Simulation summary

## BaErFe₄O₇ (space group No. 5)
DFT-HSE06 results
remark: 4f moments left out
magnitude of the largest Fe magnetic moment within atomic spheres: 3.59 Bohr magnetons
magnitude of the largest O magnetic moment within atomic spheres: 0.22 Bohr magnetons